Simulation summary

Al4InGaTe3Se3, sheet | PET-OMat-S (machine-learned potential) | mixing enthalpy ΔH_mix with respect to In5GaTe3Se3 and Al5GaTe3Se3 in the same 2D structure: -5.559 meV per atom
GaIn4AlTe3Se3, ultrathin sheet | PET-OMat-S (machine-learned potential) | mixing enthalpy ΔH_mix with respect to In5GaTe3Se3 and Al5GaTe3Se3 in the same 2D structure: -2.509 meV per atom